Simulation summary

r2SCAN predicts that BiTe2 in C2/m has a Bi-site bond length averaged over the 5 nearest neighbours of 3.123 Å.